Relaxed structures from a DFT study of interstitial H near the interface of Si3N4 on GaN(1-100)

They can include metastable forms and reference structures, such as a clean host or a free molecule. Learned potentials proposed many of the starting structures, and made any amorphous part.

A periodic cell (Ga80H19N150Si50, charge -1), relaxed in r2SCAN:
299
Lattice="12.7344 0 0 0 10.3688 0 -0.7444 -0.0573 24.4299" pbc="T T T"
H 7.709 9.896 -0.001
Ga 7.771 2.568 0.431
Ga 4.679 2.417 0.456
N 4.554 4.463 0.528
Ga 10.937 2.468 0.647
N 1.438 9.584 0.6
Ga 1.476 2.507 0.656
N 10.823 4.493 0.724
N 1.286 4.563 0.699
N 7.692 4.597 0.697
N 10.844 9.674 0.683
Ga 1.277 7.674 0.914
Ga 4.553 7.742 0.933
Ga 10.833 7.717 0.927
N 4.735 9.683 0.851
Ga 7.708 7.697 0.966
N 7.753 9.625 0.981
N 9.266 1.886 1.471
N 12.603 1.859 1.518
Ga 12.546 10.307 1.51
N 3.102 1.925 1.602
N 6.239 1.987 1.575
Ga 2.945 5.124 1.583
Ga 3.031 10.337 1.636
Ga 6.107 5.115 1.69
Ga 12.435 5.135 1.716
Ga 9.346 10.354 1.727
Ga 6.219 0.054 1.795
Ga 9.282 5.128 1.756
N 2.914 7.078 1.756
N 6.099 7.053 1.843
N 12.414 7.099 1.849
N 9.281 7.071 1.876
H 10.919 3.144 2.58
Ga 9.483 2.593 3.39
Ga 12.393 2.575 3.393
N 2.979 4.514 3.447
N 12.528 9.7 3.422
Ga 3.006 2.558 3.451
Ga 6.212 2.569 3.455
N 6.126 4.509 3.515
N 2.976 9.707 3.473
N 9.273 4.545 3.584
N 12.533 4.545 3.555
Ga 2.94 7.746 3.571
Ga 9.311 7.742 3.649
Ga 6.13 7.761 3.621
Ga 12.483 7.75 3.625
N 6.173 9.722 3.591
N 9.363 9.697 3.552
Ga 1.362 0.004 4.369
Ga 4.555 -0.009 4.437
N 1.37 1.95 4.354
N 4.598 1.939 4.408
N 7.808 1.95 4.389
Ga 1.393 5.154 4.421
Ga 4.539 5.156 4.427
Ga 7.785 0.009 4.46
N 10.949 1.841 4.532
Ga 10.912 5.142 4.465
Ga 7.703 5.167 4.475
N 1.367 7.112 4.492
N 4.525 7.112 4.495
N 7.703 7.118 4.537
N 10.904 7.1 4.545
Ga 10.968 10.311 4.452
Ga 1.379 2.558 6.215
Ga 7.768 2.566 6.245
N 1.376 9.711 6.228
Ga 10.941 2.536 6.305
Ga 4.578 2.576 6.253
N 1.392 4.512 6.271
N 4.556 4.528 6.275
N 7.72 4.515 6.305
N 10.915 4.496 6.312
Ga 1.367 7.753 6.304
Ga 4.543 7.758 6.315
Ga 7.724 7.76 6.342
N 4.548 9.714 6.27
N 7.759 9.713 6.284
N 10.955 9.667 6.299
Ga 10.909 7.725 6.357
Ga 2.951 -0.012 7.169
Ga 6.155 -0.005 7.157
N -0.177 1.916 7.223
N 2.977 1.941 7.181
N 6.165 1.947 7.204
N 9.336 1.921 7.228
Ga -0.208 5.129 7.196
Ga 9.313 5.135 7.226
Ga 2.97 5.158 7.206
Ga 6.14 5.163 7.223
N -0.214 7.084 7.227
N 2.955 7.113 7.226
N 6.128 7.119 7.247
Ga -0.19 10.334 7.194
Ga 9.359 10.339 7.179
N 9.302 7.088 7.255
Ga 2.986 2.586 9.024
N -0.204 4.488 9.043
Ga -0.237 7.725 9.042
Ga 2.957 7.762 9.041
N -0.175 9.68 9.036
N 2.964 9.717 9.009
N 6.156 9.73 8.974
N 9.346 9.679 8.995
Ga -0.18 2.537 9.061
Ga 6.17 2.596 9.056
Ga 9.343 2.554 9.062
N 2.99 4.535 9.058
N 6.147 4.539 9.066
N 9.295 4.501 9.075
Ga 9.287 7.726 9.077
Ga 6.136 7.775 9.071
Ga 4.571 0.039 9.864
Ga 7.758 -0.014 9.873
Ga 10.915 5.096 9.948
N 10.895 7.048 9.941
N 1.358 7.095 9.948
Ga 10.94 10.29 9.911
N 1.431 1.911 10.001
N 7.758 1.948 10.01
N 10.952 1.876 9.979
N 4.56 1.997 10.005
Ga 1.383 5.136 9.961
Ga 4.58 5.18 10.013
Ga 7.712 5.159 10.042
N 4.538 7.132 9.982
N 7.694 7.109 10.041
Ga 1.403 10.326 9.992
N 7.76 9.689 11.643
N 4.618 9.785 11.639
Ga 1.301 7.739 11.746
N 10.952 9.588 11.695
Ga 1.466 2.528 11.836
Ga 10.979 2.46 11.827
N 10.905 4.402 11.756
N 1.411 4.473 11.788
Ga 10.836 7.647 11.758
Ga 4.493 7.827 11.776
Ga 7.799 2.602 11.863
Ga 4.57 2.678 11.864
N 4.613 4.625 11.884
N 7.662 4.554 11.909
Ga 7.653 7.765 11.892
N 1.437 9.695 11.858
Ga 6.228 0.056 12.542
N -0.298 6.964 12.631
Ga 9.363 10.149 12.621
N 6.174 1.977 12.654
Ga -0.231 4.964 12.706
N 2.86 7.108 12.703
Ga 3.142 -0.029 12.763
N 9.386 1.738 12.792
N -0.091 1.854 12.751
Ga 9.337 4.965 12.786
Ga 2.947 5.174 12.763
N 9.274 6.948 12.768
Ga -0.224 10.249 12.752
N 6.004 7.377 12.935
N 3.041 1.933 12.977
Ga 6.126 5.305 13.04
H 6.159 2.153 13.661
N 3.845 9.178 14.145
H 11.976 9.902 14.143
Si 2.675 7.991 14.225
N 8.97 9.209 14.213
N -0.308 4.044 14.347
Si -0.292 7.422 14.296
N 9.302 3.889 14.37
N 3.168 4.354 14.415
Si 9.285 7.551 14.443
Si 5.457 8.563 14.356
N 6.372 9.981 14.371
Si 9.584 2.198 14.51
Si -0.1 2.384 14.457
Si 2.917 2.666 14.644
N 1.061 8.455 14.611
N 6.027 5.003 14.989
N 10.889 7.52 14.963
N 11.171 1.784 15.128
Si 7.877 10.052 15.186
N 1.407 2.149 15.391
N 0.296 6.286 15.413
Si 4.482 4.426 15.519
N 8.431 6.332 15.494
H 11.175 0.867 15.56
N 8.582 1.24 15.627
N 2.882 7.15 15.682
N 5.578 7.579 15.75
N 4.281 2.654 15.796
Si -0.353 4.825 15.847
Si 9.185 4.691 15.854
Si 6.769 6.315 16.033
H 10.944 7.303 15.952
Si 1.28 7.444 16.088
H 7.332 3.523 16.446
N 10.784 4.856 16.509
N 7.686 9.055 16.546
Si 4.198 7.117 16.686
H 6.709 8.82 16.692
N 2.232 0.11 16.886
N 8.254 3.57 16.879
N 4.267 5.373 16.981
Si 1.622 1.757 17.136
H 1.595 4.865 17.107
N 0.653 4.506 17.229
Si 8.654 1.893 17.298
Si 4.43 2.239 17.46
N 0.798 8.02 17.562
H 9.908 9.771 17.566
Si 1.043 9.721 17.844
N 6.615 6.258 17.891
Si 8.536 9.472 17.946
N 12.049 9.951 17.927
N 4.791 0.594 18.008
N 2.856 2.52 18.131
Si 10.866 5.348 18.119
N 3.847 8.098 18.072
Si 3.435 9.841 18.091
N 5.628 3.288 18.224
Si 5.375 5.09 18.245
N 7.745 0.672 18.304
N 0.241 2.006 18.264
N 10.108 2.124 18.27
N 10.905 7.043 18.288
Si 12.085 8.216 18.461
Si 11.505 1.049 18.704
Si 0.377 3.707 18.723
H 2.332 6.2 18.842
Si 6.211 0.274 19.02
N 9.338 5.138 18.968
N 8.465 8.08 18.955
N 11.584 4.232 19.235
N 2.093 9.847 19.229
Si 6.865 7.509 19.275
Si 9.972 3.525 19.412
Si 9.543 6.846 19.385
Si 3.419 6.997 19.405
N 6.044 9.004 19.401
N 4.758 5.848 19.699
Si 5.806 2.773 19.896
Si 2.768 2.89 19.855
N 1.578 4.175 19.908
H 7.521 4.353 19.874
N -0.143 8.362 20.068
H 5.343 8.934 20.136
N 11.046 0.45 20.347
N 6.009 1.173 20.492
N 4.324 3.27 20.491
Si 1.487 8.928 20.513
N 6.973 3.838 20.567
N 2.824 7.828 20.804
N 9.463 2.835 20.926
N 2.127 1.815 20.995
H 12.077 3.365 20.977
N 9.986 6.896 20.999
N 6.887 7.214 20.996
Si 4.778 4.801 21.112
H 10.697 6.19 21.211
Si 11.873 9.502 21.161
H 7.046 6.259 21.282
H 2.797 1.165 21.385
N -0.623 2.516 21.527
Si 1.744 4.981 21.466
Si 10.623 1.701 21.559
N 0.696 9.778 21.797
Si 8.032 3.235 21.869
N 3.346 5.205 21.876
Si 0.965 2.315 22.147
Si 5.885 1.009 22.285
N 1.157 6.393 22.353
Si 9.784 7.836 22.38
Si 6.94 8.262 22.44
H 11.552 3.892 22.486
Si 2.622 7.448 22.501
N 10.983 9.058 22.526
N 8.512 9.035 22.627
N 1.204 3.917 22.656
N 5.577 4.844 22.681
N 5.738 9.581 22.653
N 8.442 4.612 22.838
N 11.446 4.85 22.837
N 7.107 2.109 22.876
N 2.695 9.178 23.089
N 10.141 1.32 23.183
N 4.431 1.252 23.296
Si 0.319 5.196 23.431
Si 4.069 5.283 23.433
Si 9.838 10.031 23.383
Si 1.222 10.07 23.375
N 1.056 1.38 23.55
Si 6.991 5.327 23.525
Si 4.187 9.917 23.527
Si 9.947 5.166 23.562
N 6.89 7.025 23.643
N 9.891 6.828 23.719
N 3.742 6.917 23.679
H 0.006 6.779 24.099

A periodic cell (Ga80H19N150Si50, charge -1), relaxed in r2SCAN:
299
Lattice="12.7344 0 0 0 10.3688 0 -0.7444 -0.0573 24.4299" pbc="T T T"
Ga 4.694 2.394 0.428
Ga 7.796 2.582 0.449
N 4.624 4.431 0.41
Ga 10.955 2.449 0.538
N 1.411 9.575 0.596
Ga 1.473 2.498 0.664
N 1.3 4.551 0.692
N 7.706 4.595 0.676
N 10.842 9.686 0.686
N 10.844 4.46 0.751
N 4.759 9.653 0.842
Ga 1.266 7.662 0.921
Ga 4.563 7.719 0.931
Ga 10.834 7.719 0.936
Ga 7.712 7.698 0.965
N 7.775 9.639 0.978
Ga 3.036 5.106 1.411
N 3.107 1.826 1.539
N 9.348 1.946 1.541
Ga 12.538 10.34 1.521
N 12.55 1.925 1.562
N 6.262 1.975 1.571
Ga 3.034 10.262 1.621
Ga 9.358 0.009 1.738
Ga 6.114 5.082 1.685
Ga 9.287 5.127 1.744
Ga 12.465 5.141 1.743
N 2.912 7.047 1.738
Ga 6.224 0.039 1.797
N 6.107 7.026 1.833
N 9.28 7.069 1.88
N 12.407 7.107 1.866
N 3.511 4.277 3.06
Ga 3.107 2.434 3.381
N 12.504 9.758 3.414
Ga 6.2 2.562 3.458
Ga 9.349 2.557 3.453
Ga 12.538 2.567 3.455
N 6.232 4.494 3.518
N 9.3 4.49 3.548
N 12.409 4.502 3.549
N 2.971 9.653 3.468
H 2.631 4.651 3.562
Ga 2.883 7.662 3.589
Ga 6.12 7.726 3.615
Ga 12.424 7.809 3.632
N 6.174 9.684 3.581
N 9.352 9.717 3.554
Ga 9.292 7.758 3.651
Ga 10.951 -0.001 4.433
N 1.442 1.945 4.351
N 4.636 1.863 4.423
N 7.775 1.918 4.419
N 10.942 1.937 4.41
Ga 4.615 5.13 4.405
Ga 1.375 10.341 4.38
Ga 4.554 10.294 4.443
Ga 1.266 5.241 4.548
Ga 7.748 5.156 4.478
Ga 10.869 5.154 4.483
N 4.513 7.082 4.489
N 7.703 7.105 4.538
N 10.864 7.111 4.549
N 1.254 7.234 4.542
Ga 7.757 10.345 4.474
Ga 1.374 2.586 6.23
Ga 4.561 2.56 6.25
Ga 7.738 2.566 6.272
Ga 10.919 2.574 6.27
N 4.529 4.512 6.257
N 7.707 4.513 6.309
N 10.87 4.521 6.327
Ga 4.512 7.736 6.315
Ga 1.319 7.799 6.35
Ga 7.698 7.751 6.348
N 4.528 9.69 6.281
N 7.738 9.704 6.293
N 10.933 9.711 6.273
N 1.357 9.752 6.255
N 1.281 4.516 6.397
Ga 10.88 7.754 6.356
Ga -0.218 -0.009 7.2
Ga 2.94 -0.002 7.182
Ga 6.13 -0.015 7.165
N -0.217 1.934 7.196
N 2.965 1.949 7.186
N 6.145 1.939 7.215
N 9.33 1.93 7.208
Ga 2.924 5.161 7.186
Ga 6.111 5.154 7.22
Ga 9.28 5.151 7.25
N 2.919 7.118 7.228
N 6.102 7.109 7.248
Ga 9.337 10.347 7.18
Ga 12.45 5.155 7.274
N 9.279 7.104 7.264
N 12.468 7.113 7.256
Ga 2.966 2.602 9.027
Ga 2.932 7.763 9.045
N -0.203 9.697 9.041
N 2.943 9.721 9.018
N 6.134 9.729 8.981
N 9.326 9.69 8.995
Ga -0.211 2.551 9.054
Ga 6.145 2.597 9.064
Ga 9.325 2.561 9.058
N -0.258 4.496 9.102
N 2.968 4.547 9.058
N 6.123 4.54 9.067
N 9.266 4.508 9.09
Ga -0.273 7.744 9.067
Ga 9.261 7.737 9.087
Ga 6.11 7.774 9.072
Ga 4.549 0.042 9.871
Ga 7.736 -0.009 9.876
Ga 10.915 10.302 9.918
N 1.404 1.921 9.993
N 10.927 1.884 9.98
N 4.536 2 10.01
N 7.74 1.952 10.007
Ga 1.358 5.142 9.964
Ga 10.872 5.107 9.986
Ga 4.553 5.184 10.013
Ga 7.681 5.163 10.05
N 1.331 7.104 9.953
N 4.514 7.136 9.985
N 7.668 7.114 10.047
N 10.86 7.06 9.96
Ga 1.381 10.337 9.994
N 7.741 9.694 11.647
N 4.6 9.789 11.646
N 10.931 9.598 11.702
Ga 1.443 2.536 11.831
Ga 10.956 2.467 11.831
N 10.873 4.408 11.784
N 1.391 4.48 11.794
Ga 1.281 7.745 11.751
Ga 10.812 7.657 11.773
Ga 4.473 7.832 11.778
Ga 7.78 2.607 11.863
Ga 4.55 2.683 11.866
N 4.593 4.63 11.886
N 7.639 4.559 11.916
Ga 7.632 7.77 11.897
N 1.418 9.702 11.861
Ga 6.209 0.062 12.547
N -0.319 6.972 12.639
Ga 9.341 10.156 12.626
N 6.155 1.982 12.655
Ga -0.251 4.97 12.712
N 2.841 7.114 12.706
Ga 3.122 -0.024 12.766
N 9.364 1.744 12.797
N -0.111 1.859 12.752
Ga 9.309 4.97 12.803
Ga 2.928 5.179 12.765
N 9.252 6.954 12.778
Ga -0.243 10.256 12.752
N 5.983 7.382 12.938
N 3.02 1.937 12.976
Ga 6.104 5.309 13.038
H 6.143 2.161 13.661
H 11.968 9.903 14.147
Si 2.66 7.995 14.227
N 3.828 9.183 14.152
N 8.956 9.215 14.219
Si -0.308 7.429 14.304
N 9.282 3.889 14.382
N -0.319 4.045 14.352
N 3.152 4.356 14.417
Si 5.441 8.567 14.356
N 6.357 9.985 14.376
Si 9.567 2.2 14.514
Si -0.116 2.385 14.458
Si 9.27 7.557 14.45
Si 2.901 2.668 14.64
N 1.047 8.457 14.621
N 6.015 5.003 14.987
N 10.873 7.528 14.973
N 11.155 1.785 15.13
Si 7.861 10.054 15.19
N 1.393 2.147 15.392
N 0.279 6.289 15.418
Si 4.47 4.426 15.515
N 8.422 6.333 15.498
H 11.158 0.863 15.552
N 8.568 1.242 15.633
N 2.871 7.145 15.68
N 5.567 7.581 15.749
N 4.269 2.653 15.79
Si -0.363 4.825 15.849
Si 9.175 4.692 15.864
Si 6.759 6.317 16.026
H 10.928 7.3 15.96
Si 1.271 7.441 16.09
H 7.324 3.524 16.471
N 10.775 4.856 16.515
N 7.674 9.055 16.55
Si 4.187 7.115 16.682
H 6.698 8.814 16.696
N 2.227 0.106 16.883
N 8.251 3.57 16.896
N 4.258 5.371 16.978
Si 1.616 1.753 17.132
H 1.591 4.86 17.101
N 0.648 4.504 17.228
Si 8.649 1.891 17.302
Si 4.426 2.236 17.453
N 0.797 8.015 17.567
H 9.903 9.767 17.561
Si 1.04 9.717 17.842
N 6.618 6.254 17.879
Si 8.532 9.467 17.945
N 12.046 9.946 17.932
N 4.788 0.593 18.007
N 2.851 2.514 18.129
Si 10.863 5.347 18.123
N 3.839 8.097 18.069
Si 3.431 9.841 18.087
N 5.628 3.285 18.212
Si 5.379 5.087 18.229
N 7.744 0.669 18.309
N 0.237 2.001 18.265
N 10.107 2.117 18.273
N 10.902 7.041 18.296
Si 12.084 8.21 18.465
Si 11.504 1.044 18.704
Si 0.376 3.703 18.721
H 2.334 6.194 18.858
Si 6.209 0.268 19.017
N 9.337 5.135 18.979
N 8.464 8.076 18.956
N 11.583 4.229 19.235
N 2.09 9.848 19.226
Si 6.862 7.501 19.266
Si 9.973 3.521 19.411
Si 9.54 6.843 19.393
Si 3.422 7 19.404
N 6.04 8.997 19.392
N 4.774 5.858 19.681
Si 5.815 2.763 19.883
Si 2.769 2.883 19.852
N 1.578 4.167 19.906
H 7.542 4.332 19.858
N -0.141 8.354 20.071
H 5.346 8.926 20.133
N 11.045 0.439 20.353
N 6.012 1.165 20.493
N 4.331 3.265 20.474
N 6.993 3.816 20.549
Si 1.49 8.928 20.509
N 2.83 7.835 20.806
N 9.47 2.825 20.927
N 2.138 1.814 21.007
H 12.075 3.368 20.957
N 9.995 6.893 21.005
N 6.898 7.215 20.99
Si 4.787 4.8 21.073
H 10.703 6.181 21.212
Si 11.876 9.492 21.163
H 6.956 6.251 21.282
H 2.815 1.177 21.407
Si 10.634 1.699 21.549
N -0.62 2.52 21.508
Si 1.754 4.978 21.462
N 3.361 5.207 21.842
N 0.699 9.777 21.793
Si 8.039 3.227 21.865
Si 0.961 2.316 22.143
Si 5.894 0.997 22.284
N 1.168 6.388 22.358
Si 9.793 7.822 22.39
Si 6.949 8.257 22.434
H 11.556 3.892 22.465
Si 2.622 7.453 22.501
N 10.992 9.051 22.536
N 5.62 4.874 22.615
N 8.523 9.028 22.628
N 5.749 9.57 22.649
N 1.212 3.915 22.652
N 8.464 4.599 22.839
N 11.45 4.84 22.842
N 7.123 2.097 22.887
N 2.685 9.176 23.102
N 10.153 1.318 23.187
N 4.435 1.233 23.282
Si 0.323 5.19 23.429
Si 4.118 5.293 23.373
Si 9.842 10.019 23.385
Si 1.206 10.068 23.376
N 0.994 1.375 23.545
Si 7.012 5.328 23.506
Si 4.194 9.899 23.523
Si 9.961 5.15 23.582
N 6.905 7.024 23.642
N 9.898 6.814 23.733
N 3.76 6.915 23.661
H -0.015 6.75 24.112
H 6.973 9.843 24.424

A periodic cell (Ga80H19N150Si50, net moment 1 μB), relaxed in r2SCAN:
299
Lattice="12.7344 0 0 0 10.3688 0 -0.7444 -0.0573 24.4299" pbc="T T T"
Ga 4.692 2.415 0.445
Ga 10.93 2.433 0.517
Ga 7.785 2.587 0.451
N 4.555 4.462 0.53
N 1.424 9.604 0.618
Ga 1.464 2.519 0.681
N 10.825 4.453 0.749
N 1.287 4.603 0.676
N 7.689 4.601 0.702
N 10.836 9.68 0.688
Ga 1.274 7.684 0.907
Ga 4.555 7.743 0.931
Ga 10.83 7.72 0.932
N 4.743 9.68 0.855
Ga 7.711 7.709 0.965
N 7.769 9.647 0.981
N 9.334 1.946 1.542
N 12.51 1.891 1.543
Ga 12.533 10.316 1.518
N 3.127 1.902 1.592
N 6.257 1.986 1.579
Ga 2.952 5.141 1.574
Ga 3.036 10.32 1.639
Ga 9.354 0.009 1.737
Ga 6.101 5.12 1.689
Ga 9.275 5.13 1.743
Ga 12.437 5.147 1.695
Ga 6.221 0.051 1.797
N 2.912 7.088 1.754
N 6.102 7.056 1.841
N 12.411 7.102 1.849
N 9.279 7.069 1.88
H 1.407 3.315 2.478
Ga 12.528 2.535 3.432
Ga 3.02 2.553 3.444
Ga 9.34 2.552 3.444
N 12.525 9.711 3.424
Ga 6.181 2.567 3.456
N 2.985 4.526 3.451
N 6.13 4.505 3.514
N 12.477 4.502 3.524
N 2.978 9.69 3.477
N 9.303 4.492 3.551
Ga 2.938 7.729 3.572
Ga 6.13 7.75 3.621
Ga 9.309 7.751 3.649
Ga 12.476 7.755 3.622
N 6.167 9.711 3.589
N 9.356 9.712 3.554
N 1.4 1.908 4.397
N 4.592 1.929 4.413
N 7.762 1.93 4.412
N 10.938 1.924 4.393
Ga 1.37 5.142 4.411
Ga 4.547 5.158 4.441
Ga 1.376 10.332 4.387
Ga 4.551 10.347 4.444
Ga 10.964 10.345 4.424
Ga 10.899 5.144 4.47
Ga 7.716 5.152 4.465
N 1.351 7.097 4.485
N 4.526 7.108 4.499
N 7.711 7.102 4.53
N 10.898 7.098 4.537
Ga 7.764 10.352 4.473
Ga 1.387 2.554 6.247
N 1.375 9.693 6.235
Ga 4.573 2.568 6.263
Ga 7.75 2.565 6.27
Ga 10.935 2.551 6.258
N 1.381 4.507 6.258
N 4.554 4.519 6.277
N 7.723 4.512 6.294
N 10.91 4.5 6.301
Ga 1.363 7.737 6.308
Ga 7.721 7.747 6.344
Ga 10.906 7.739 6.347
Ga 4.541 7.753 6.322
N 4.544 9.707 6.272
N 7.753 9.701 6.286
N 10.952 9.696 6.264
Ga 6.149 -0.015 7.166
N -0.199 1.914 7.192
N 2.977 1.931 7.19
N 6.158 1.939 7.21
N 9.346 1.92 7.195
Ga -0.216 5.131 7.197
Ga 9.311 5.139 7.229
Ga 2.966 5.151 7.207
Ga 6.139 5.158 7.226
N 2.951 7.104 7.224
N 6.126 7.112 7.246
N 9.306 7.092 7.248
N 12.508 7.086 7.221
Ga -0.194 10.329 7.191
Ga 2.95 10.345 7.179
Ga 9.354 10.336 7.174
Ga 2.984 2.581 9.036
N -0.209 4.482 9.033
Ga -0.243 7.722 9.044
Ga 2.952 7.753 9.046
N -0.182 9.677 9.026
N 2.96 9.708 9.011
N 6.152 9.722 8.976
N 9.345 9.677 8.984
Ga -0.192 2.532 9.052
Ga 9.346 2.549 9.05
Ga 6.164 2.59 9.067
N 2.985 4.529 9.053
N 6.146 4.533 9.063
N 9.293 4.497 9.066
Ga 9.285 7.723 9.079
Ga 6.132 7.768 9.076
Ga 4.567 0.031 9.87
Ga 7.756 -0.02 9.873
Ga 10.911 5.091 9.949
N 10.891 7.043 9.938
N 1.352 7.089 9.944
Ga 10.935 10.286 9.91
N 1.419 1.905 9.991
N 7.762 1.942 9.998
N 10.947 1.872 9.969
N 4.556 1.989 10.009
Ga 1.378 5.129 9.962
Ga 4.576 5.173 10.016
Ga 7.71 5.153 10.044
N 4.534 7.125 9.981
N 7.694 7.104 10.038
Ga 1.397 10.32 9.993
N 7.758 9.682 11.64
N 4.615 9.777 11.641
Ga 1.296 7.733 11.748
N 10.948 9.582 11.69
Ga 1.459 2.521 11.834
Ga 10.975 2.454 11.826
N 10.901 4.396 11.752
N 1.407 4.466 11.784
Ga 10.832 7.641 11.759
Ga 4.488 7.82 11.78
Ga 7.8 2.595 11.86
Ga 4.567 2.672 11.872
N 7.66 4.547 11.905
N 4.609 4.618 11.883
Ga 7.651 7.759 11.895
N 1.432 9.689 11.854
Ga 6.226 0.049 12.543
N 6.175 1.97 12.649
N -0.302 6.958 12.63
Ga 9.36 10.144 12.621
N -0.096 1.847 12.749
Ga -0.235 4.959 12.707
N 2.855 7.102 12.703
N 9.383 1.733 12.789
Ga 9.334 4.959 12.787
Ga 2.942 5.168 12.764
N 9.271 6.941 12.766
Ga -0.229 10.243 12.752
Ga 3.138 10.334 12.765
N 6.001 7.37 12.934
N 3.035 1.927 12.976
Ga 6.122 5.3 13.043
H 6.166 2.147 13.656
N 3.841 9.171 14.145
H 11.964 9.892 14.139
Si 2.67 7.985 14.227
N 8.965 9.203 14.211
N -0.312 4.04 14.347
Si -0.296 7.418 14.296
N 9.299 3.884 14.37
N 3.165 4.348 14.415
Si 9.28 7.545 14.444
Si 5.453 8.559 14.358
N 6.369 9.976 14.371
Si 9.581 2.193 14.509
Si -0.105 2.379 14.457
Si 2.912 2.661 14.646
N 1.056 8.451 14.611
N 6.022 4.998 14.991
N 10.884 7.514 14.962
N 11.167 1.777 15.127
Si 7.875 10.046 15.186
N 1.402 2.144 15.392
N 0.292 6.283 15.414
Si 4.477 4.422 15.521
N 8.427 6.327 15.493
H 11.17 0.858 15.555
N 8.579 1.234 15.626
N 2.877 7.147 15.686
N 4.275 2.65 15.801
Si -0.358 4.822 15.846
N 5.574 7.576 15.753
Si 9.181 4.686 15.854
Si 6.765 6.311 16.033
H 10.94 7.296 15.951
Si 1.275 7.441 16.09
H 7.327 3.519 16.445
N 10.779 4.852 16.512
N 7.685 9.049 16.547
Si 4.193 7.114 16.689
H 6.708 8.812 16.691
N 2.23 0.105 16.888
N 8.249 3.565 16.88
N 4.262 5.37 16.984
Si 1.619 1.752 17.136
H 1.59 4.865 17.109
N 0.647 4.503 17.229
Si 8.648 1.888 17.296
Si 4.426 2.236 17.465
N 0.795 8.016 17.566
H 9.906 9.767 17.571
Si 1.039 9.717 17.844
N 6.612 6.256 17.895
Si 8.533 9.467 17.947
N 12.045 9.946 17.934
N 4.787 0.594 18.021
N 2.851 2.513 18.137
Si 10.863 5.343 18.121
N 3.844 8.096 18.077
Si 3.431 9.84 18.095
N 5.623 3.287 18.231
Si 5.371 5.088 18.247
N 7.741 0.668 18.306
N 0.235 2.001 18.265
N 10.101 2.118 18.273
N 10.904 7.038 18.299
Si 12.083 8.211 18.466
Si 11.5 1.047 18.7
Si 0.371 3.703 18.72
H 2.322 6.204 18.865
Si 6.211 0.271 19.026
N 9.332 5.133 18.972
N 8.461 8.078 18.962
N 11.578 4.224 19.239
N 2.087 9.849 19.232
Si 6.86 7.506 19.274
Si 9.963 3.521 19.408
Si 9.537 6.841 19.387
Si 3.418 7 19.412
N 6.042 9.002 19.41
N 4.755 5.846 19.704
Si 5.8 2.77 19.9
Si 2.761 2.882 19.859
N 1.573 4.168 19.907
H 7.513 4.352 19.887
N -0.145 8.363 20.076
H 5.33 8.928 20.133
N 11.04 0.448 20.354
N 6.018 1.173 20.505
N 4.317 3.262 20.499
Si 1.484 8.933 20.516
N 6.962 3.839 20.581
N 2.828 7.84 20.813
N 9.452 2.83 20.929
N 2.114 1.815 21.007
H 12.069 3.349 20.956
N 9.977 6.883 21.006
N 6.882 7.21 21
Si 4.774 4.796 21.111
H 10.686 6.173 21.214
Si 11.87 9.501 21.165
H 7.035 6.254 21.284
H 2.773 1.147 21.385
Si 10.616 1.701 21.549
N -0.639 2.524 21.545
Si 1.744 4.981 21.454
N 0.691 9.785 21.805
Si 8.025 3.232 21.874
N 3.343 5.205 21.876
Si 0.951 2.322 22.154
Si 5.888 1.006 22.292
N 1.151 6.397 22.34
Si 9.781 7.821 22.386
Si 6.932 8.258 22.437
H 11.551 3.896 22.47
Si 2.614 7.454 22.502
N 10.978 9.052 22.533
N 8.509 9.025 22.636
N 1.199 3.924 22.651
N 5.573 4.841 22.686
N 5.737 9.579 22.662
N 11.437 4.846 22.847
N 7.119 2.099 22.902
N 8.44 4.602 22.855
N 2.682 9.183 23.11
N 10.132 1.314 23.188
N 4.431 1.251 23.299
Si 0.316 5.206 23.407
Si 4.064 5.285 23.43
Si 9.827 10.014 23.382
Si 1.208 10.08 23.385
Si 6.984 5.328 23.525
Si 4.184 9.917 23.53
N 1.014 1.391 23.568
Si 9.943 5.154 23.578
N 6.887 7.026 23.649
N 9.886 6.816 23.733
N 3.732 6.917 23.681
H 0.01 6.833 24.071
H 6.967 9.849 24.426
